With r²SCAN+rVV10, we obtain for Tl3InCl6 [P42/m, No. 84] a n(Tl 6s) per atom summed over filled states of 1.9, an occupied Tl 6s band center relative to the valence band maximum of -2.71 eV, a n(Tl 6p) per atom summed over filled states of 0.7, a n(In 5s) per atom summed over filled states of 0.8, an occupied In 5s band center relative to the valence band maximum of -6.28 eV and a n(In 5p) per atom summed over filled states of 1.4.
With r²SCAN+rVV10, we obtain for Rb3Pb2CeS6 [C2/m] a n(Rb 4p) per atom summed over filled states of 6.0, an occupied Rb 4p band center relative to the Fermi level of -10.51 eV, a n(Pb 6s) per atom summed over filled states of 1.8, an occupied Pb 6s band center relative to the Fermi level of -6.57 eV, a n(Pb 6p) per atom summed over filled states of 1.6 and a n(Ce 5d) per atom summed over filled states of 2.1.
Calculations on YCo2SiC [Cmcm, No. 63] with DFT (r2SCAN) yield a n(Y 4d) per atom summed over filled states of 2.2, a n(Co 3d) per atom summed over filled states of 7.9, an occupied Co 3d band center relative to the Fermi level of -2.35 eV, a n(Si 3p) per atom summed over filled states of 3.0, an occupied Si 3p band center relative to the Fermi level of -3.77 eV and a n(C 2p) per atom summed over filled states of 3.2.
Calculations on Mg4PdIn2 [Cmmm, No. 65] with DFT (r2SCAN) yield a n(Pd 4d) per atom summed over filled states of 9.6, an occupied Pd 4d band center relative to the Fermi level of -3.28 eV, a n(In 5s) per atom summed over filled states of 1.5, an occupied In 5s band center relative to the Fermi level of -5.86 eV, a n(In 5p) per atom summed over filled states of 3.1 and an occupied In 5p band center relative to the Fermi level of -2.74 eV.
With DFT (r2SCAN), we obtain for SrMnIrGe2 [I-4m2, No. 119] a n(Mn 3d) per atom summed over filled states of 5.7, an occupied Mn 3d band center relative to the Fermi level of -2.98 eV, a n(Ir 5d) per atom summed over filled states of 8.2, an occupied Ir 5d band center relative to the Fermi level of -3.03 eV, a n(Ge 4s) per atom summed over filled states of 1.5 and an occupied Ge 4s band center relative to the Fermi level of -9.11 eV.
With DFT (r2SCAN), we obtain for PrAuSn [P63mc, No. 186] a n(Pr 5d) per atom summed over filled states of 2.2, an occupied Pr 5d band center relative to the Fermi level of -2.87 eV, a n(Au 5d) per atom summed over filled states of 9.6, an occupied Au 5d band center relative to the Fermi level of -5.28 eV, a n(Sn 5s) per atom summed over filled states of 1.4 and an occupied Sn 5s band center relative to the Fermi level of -7.99 eV.
Calculations on La3CBr5 [C2/c, No. 15] with r²SCAN+rVV10 yield a n(La 5d) per atom summed over filled states of 1.8, a n(La 4f) per atom summed over filled states of 0.2, an occupied La 4f band center relative to the valence band maximum of -1.18 eV, a n(C 2p) per atom summed over filled states of 3.2, an occupied C 2p band center relative to the valence band maximum of -0.30 eV and a n(Br 4p) per atom summed over filled states of 5.4.
Calculations on K3Li2F7 [P2/m, No. 10] with DFT (r2SCAN) yield a n(K 3p) per atom summed over filled states of 6.0, an occupied K 3p band center relative to the Fermi level of -9.84 eV, a n(F 2p) per atom summed over filled states of 5.6 and an occupied F 2p band center relative to the Fermi level of -1.48 eV.
With DFT (r2SCAN), we obtain for Sc2MoNi9 [P4/mmm, No. 123] a n(Sc 3d) per atom summed over filled states of 2.1, an occupied Sc 3d band center relative to the Fermi level of -2.83 eV, a n(Mo 4d) per atom summed over filled states of 5.4, an occupied Mo 4d band center relative to the Fermi level of -3.89 eV, a n(Ni 3d) per atom summed over filled states of 8.9 and an occupied Ni 3d band center relative to the Fermi level of -2.24 eV.
Calculations on Tl2Mg(CO3)2 [R-3, No. 148] with r²SCAN+rVV10 yield a n(Tl 6s) per atom summed over filled states of 1.7, an occupied Tl 6s band center relative to the valence band maximum of -3.31 eV, a n(Tl 6p) per atom summed over filled states of 0.7, an occupied Tl 6p band center relative to the valence band maximum of -3.37 eV, a n(C 2p) per atom summed over filled states of 1.4 and an occupied C 2p band center relative to the valence band maximum of -6.68 eV.
With DFT (r2SCAN), we obtain for CmHP4O12 [P-1] a n(P 3p) per atom summed over filled states of 1.1, an occupied P 3p band center relative to the valence band maximum of -6.39 eV, a n(O 2p) per atom summed over filled states of 4.9 and an occupied O 2p band center relative to the valence band maximum of -3.65 eV.
Calculations on SrZn2InSn [I4mm] with DFT (r2SCAN) yield a n(Sn 5s) per atom summed over filled states of 1.6, an occupied Sn 5s band center relative to the Fermi level of -7.68 eV, a n(Sn 5p) per atom summed over filled states of 3.8 and an occupied Sn 5p band center relative to the Fermi level of -2.62 eV.
Calculations on TiTaAlC [P-6m2, No. 187] with DFT (r2SCAN) yield a n(Ti 3d) per atom summed over filled states of 2.8, an occupied Ti 3d band center relative to the Fermi level of -2.56 eV, a n(Ta 5d) per atom summed over filled states of 3.9, an occupied Ta 5d band center relative to the Fermi level of -3.26 eV, a n(Al 3p) per atom summed over filled states of 2.3 and an occupied Al 3p band center relative to the Fermi level of -3.05 eV.
With DFT (r2SCAN), we obtain for Ra2GdAg5S6 [C2/m, No. 12] a n(Ag 4d) per atom summed over filled states of 9.8, an occupied Ag 4d band center relative to the valence band maximum of -3.59 eV, a n(Gd 5d) per atom summed over filled states of 1.8, a n(Gd 4f) per atom summed over filled states of 7.1, an occupied Gd 4f band center relative to the valence band maximum of -4.96 eV and a n(S 3p) per atom summed over filled states of 5.1.
Calculations on Pb6MoO6(BO3)2 [Cmcm, No. 63] with r²SCAN+rVV10 yield a n(B 2p) per atom summed over filled states of 1.0, an occupied B 2p band center relative to the valence band maximum of -5.14 eV, a n(O 2p) per atom summed over filled states of 4.9 and an occupied O 2p band center relative to the valence band maximum of -3.30 eV.
With r²SCAN+rVV10, we obtain for Bi2Te3 [R-3c] a n(Bi 6s) per atom summed over filled states of 2.0, an occupied Bi 6s band center relative to the valence band maximum of -10.89 eV, a n(Bi 6p) per atom summed over filled states of 2.5, a n(Te 5s) per atom summed over filled states of 1.9, an occupied Te 5s band center relative to the valence band maximum of -10.65 eV and a n(Te 5p) per atom summed over filled states of 4.4.